Computed values

monoclinic HfO2 (P21/c), Al on Hf's site next to Ti on Hf's site, charge -1 by DFT (r2SCAN) => Bader effective charge of an individual Hf atom at a distance of 4.5 Å from the defect center 2.64 e, Bader effective charge of an individual Hf atom at a distance of 5.2 Å from the defect center 2.64 e